PbN3Br (space group P21/m), on the lattice of PbN3Cl
functional: r2SCAN meta-GGA
mean distance to the nearest neighbour: 1.851 Å
mean distance from the Br site to its 16 nearest neighbours: 3.343 Å

rhombohedral MgLa₄Ag₂Zn (space group R3̄m), on the lattice of MgSc4Ag2Zn
functional: r2SCAN meta-GGA
mean distance to the nearest neighbour: 2.879 Å
mean distance from the La site to its first shell of neighbours: 3.082 Å

orthorhombic ZnPt₄Ni₂Pd₂ (space group Imm2), on the lattice of MgPt4Ni2Pd2
functional: r2SCAN meta-GGA
mean distance to the nearest neighbour: 2.652 Å
mean distance from the Zn site to its 12 nearest neighbours: 2.701 Å

monoclinic Sn₈S₄SeTe₃ (space group C2/m), +2% uniaxial strain along [001], other dimensions held
functional: r2SCAN meta-GGA
mean distance to the nearest neighbour: 2.918 Å
shortest distance from S to its first shell of neighbours: 2.831 Å
longest distance from S to its first shell of neighbours: 3.341 Å

ReAl (space group Pm-3m), on the lattice of MnAl
functional: r2SCAN meta-GGA
mean distance to the nearest neighbour: 2.629 Å
mean distance from the Re site to its 8 nearest neighbours: 2.629 Å

monoclinic C₂H₅F₆N₂Bi (space group P2₁/c), on the lattice of C2H5F6N2Sb
functional: r2SCAN+D3(BJ)
mean distance to the nearest neighbour: 1.472 Å
mean distance from the Bi site to its 6 nearest neighbours: 2.002 Å

rhombohedral In₄GaP₄Bi (space group R3m), on the lattice of In4GaAs4Bi
functional: r2SCAN meta-GGA
mean distance to the nearest neighbour: 2.595 Å
mean distance from the P site to its 4 nearest neighbours: 2.632 Å

monoclinic MoRu₂ (space group C2/m), +3% uniaxial strain along [100], other dimensions held
functional: r2SCAN meta-GGA
mean distance to the nearest neighbour: 2.663 Å
shortest distance from Ru to its first shell of neighbours: 2.654 Å
longest distance from Ru to its first shell of neighbours: 2.884 Å

trigonal Ga₅Al₃Se₇S (space group P3m1), +3% shear strain between [11-20] and [0001]
functional: r2SCAN+D3(BJ)
mean distance to the nearest neighbour: 2.433 Å
shortest distance from Ga to its first shell of neighbours: 2.373 Å
longest distance from Ga to its first shell of neighbours: 2.481 Å

hexagonal LuIrAl (space group P6̄2m), -3.6% biaxial strain in the (0001) plane, other dimensions held
functional: r2SCAN meta-GGA
mean distance to the nearest neighbour: 2.634 Å
shortest distance from Ir to its first shell of neighbours: 2.547 Å
longest distance from Ir to its first shell of neighbours: 2.815 Å

monoclinic Nb₂Re₂S₇Te (space group Pm), +1.5% uniaxial strain along [010], other dimensions held
functional: HSE06+D3
mean distance to the nearest neighbour: 2.409 Å
shortest distance from Re to its first shell of neighbours: 2.370 Å
longest distance from Re to its first shell of neighbours: 2.659 Å

Ag4SnSiS6 (space group Cm), +1.5% shear strain between [100] and [010]
functional: HSE06 hybrid DFT
mean distance to the nearest neighbour: 2.328 Å
shortest distance from S to its first shell of neighbours: 2.087 Å

Na₃Ga₃Se₄Te₂, freestanding sheet
functional: r2SCAN meta-GGA
mean distance to the nearest neighbour: 2.551 Å
height between the outermost atoms: 8.299 Å
lattice constant a: 3.716 Å
lattice constant b: 18.67 Å
mean distance from the Na site to its 4 nearest neighbours: 3.032 Å

hcp Ni (space group P63/mmc), +1.5% shear strain between [0001] and [1-100]
functional: r2SCAN meta-GGA
mean distance to the nearest neighbour: 2.446 Å
shortest distance from Ni to its first shell of neighbours: 2.446 Å
longest distance from Ni to its first shell of neighbours: 2.497 Å

monoclinic TaNbVO₆ (space group Cm), spins 120° spiral
functional: DFT (PBEsol)
mean distance to the nearest neighbour: 1.891 Å

Cu2Sb-type manganese aluminum germanide, -2.25% biaxial strain in the (001) plane, other dimensions held
functional: DFT (PBEsol)
mean distance to the nearest neighbour: 2.480 Å
shortest distance from Al to its first shell of neighbours: 2.492 Å
longest distance from Al to its first shell of neighbours: 2.662 Å

trigonal Sr₂SH₂ (space group P3̄m1), +6.75% shear strain between [1-100] and [0001]
functional: HSE06 hybrid DFT
mean distance to the nearest neighbour: 2.598 Å
shortest distance from S to its first shell of neighbours: 2.926 Å
longest distance from S to its first shell of neighbours: 3.027 Å

orthorhombic Ba₂Hf₁₃O₂₂ (space group Cmce), on the lattice of Ba2Ti13O22
functional: r2SCAN meta-GGA
mean distance to the nearest neighbour: 2.044 Å
mean distance from the Hf site to its 6 nearest neighbours: 2.081 Å

ReMoVSe5Te (space group Cm), +5.4% shear strain between [010] and [100]
functional: HSE06+D3
mean distance to the nearest neighbour: 2.480 Å
shortest distance from Re to its first shell of neighbours: 2.471 Å
longest distance from Re to its first shell of neighbours: 2.496 Å

cubic Mn₂CoIn (space group F4̄3m), +2.4% biaxial strain in the (001) plane, other dimensions held
functional: DFT (PBEsol)
remark: doubtful
mean distance to the nearest neighbour: 2.623 Å
shortest distance from Co to its first shell of neighbours: 2.623 Å
longest distance from Co to its first shell of neighbours: 2.623 Å

monoclinic trizinc diantimonide (space group C2/m), +2.4% biaxial strain in the (010) plane, other dimensions held
functional: r2SCAN meta-GGA
mean distance to the nearest neighbour: 2.590 Å
shortest distance from Sb to its first shell of neighbours: 2.600 Å
longest distance from Sb to its first shell of neighbours: 3.662 Å

Co2HfSi2 (space group I4/mmm), +3% uniaxial strain along [110], other dimensions held
functional: r2SCAN meta-GGA
mean distance to the nearest neighbour: 2.363 Å
shortest distance from Co to its first shell of neighbours: 2.237 Å
longest distance from Co to its first shell of neighbours: 2.237 Å

orthorhombic Mn₂Rh₄NiPd (space group Cmmm), on the lattice of Ti2Rh4NiPd
functional: DFT (PBEsol)
mean distance to the nearest neighbour: 2.613 Å
mean distance from the Mn site to its 12 nearest neighbours: 2.670 Å

rhombohedral PtP (space group R3̄m), -4.5% biaxial strain in the (0001) plane, other dimensions held
functional: r2SCAN meta-GGA
mean distance to the nearest neighbour: 2.303 Å
shortest distance from P to its first shell of neighbours: 2.303 Å
longest distance from P to its first shell of neighbours: 2.496 Å